Simulation summary

At the r2SCAN level, a Ga atom (bonded to 4 O at 1.84 to 1.88 Å) in a-InGaZnO₄ cooled at a rate of 3 × 10¹² K/s (melt-quench model no. 3, without defects) (remark: such values missed their lab check; a learned potential made the glass) shows a quadrupole interaction constant C_Q of the ⁷¹Ga nucleus of 7.3 MHz and a ηQ of 0.47.